r2SCAN+rVV10 run on matlockite-type bismuth oxide iodide, gap: own, wavelength: 450, thickness: 500 finished: birefringence at a wavelength of 450 nm = 0.531